DFT results

Sn₂NbSc₃C₂ [#156] by DFT (r2SCAN) -> σ_abs/V for a small spherical nanoparticle in water at λ = 400–700 nm 15 μm²/μm³, σ_abs/V for a small spherical nanoparticle in water at λ = 700–1350 nm 4.7 μm²/μm³
RuMnYC₂ [#119] by DFT (r2SCAN) -> σ_abs/V for a small spherical nanoparticle in water at λ = 400–700 nm 16 μm²/μm³, σ_abs/V for a small spherical nanoparticle in water at λ = 700–1350 nm 4.7 μm²/μm³
CrPt2Zn [I4/mmm] by DFT (r2SCAN) -> σ_abs/V for a small spherical nanoparticle in water at λ = 400–700 nm 11 μm²/μm³, σ_abs/V for a small spherical nanoparticle in water at λ = 700–1350 nm 2.7 μm²/μm³
Al₂Au₂La [#139] by DFT (r2SCAN) -> σ_abs/V for a small spherical nanoparticle in water at λ = 400–700 nm 20 μm²/μm³, σ_abs/V for a small spherical nanoparticle in water at λ = 700–1350 nm 6.2 μm²/μm³